First-principles data

Ga₂SbBi in #115, P_Bi center, substituted fraction x = 1/8 / DFT-LDA (remark: doubtful: it includes the strain energy of another functional's geometry) / substitution energy: -0.57 eV
MgSb2P2O10 in P1, C substituting for P (site 1 of 2), 1 in 6 / HSE (remark: doubtful) / substitution energy: 5.47 eV
La₅Sn₃O in #69, Cl_O center, substituted fraction x = 1/4 / DFT-LDA (remark: doubtful: it includes the strain energy of another functional's geometry) / substitution energy: 3.22 eV
In₂NP in #156, C_P center (site 1 of 2), substituted fraction x = 1/8 / r²SCAN+SOC (remark: doubtful: it includes the strain energy of another functional's geometry) / substitution energy: 2.38 eV
Ca₂Pt₄Al₃Si in #115, Sn_Al center (5-fold site), substituted fraction x = 1/12 / GGA-PBEsol / substitution energy: 0.78 eV
NaLa₂FeO₆ in #148, Co_Fe center, substituted fraction x = 1/4 / HSE / substitution energy: 1.78 eV
Ti2WMoC3 in P1, Nb substituting for Mo, 1 in 4 / r²SCAN / substitution energy: -0.67 eV
ScCu₂InO₄ in #12, Ni_Cu center (site 2 of 3), substituted fraction x = 1/8 / GGA-PBEsol / substitution energy: 0.93 eV
ordered In₀.₈₇₅Ga₀.₁₂₅P in #8, S_P center (site 5 of 8), substituted fraction x = 1/16 / GGA-PBEsol / substitution energy: 0.04 eV
stannite Cu2CdSnS4 in I-42m, Co substituting for Sn, 1 in 4 / MACE-MPA-0 (machine-learned potential) / substitution energy: 0.86 eV
U2PdS4 in Fdd2, Pt substituting for Pd, 1 in 4 / GGA-PBEsol / substitution energy: 0.21 eV
Sc2S3 in R-3, Ti substituting for Sc (site 1 of 3), 1 in 12 / MACE-MPA-0 (machine-learned potential) / substitution energy: 1.49 eV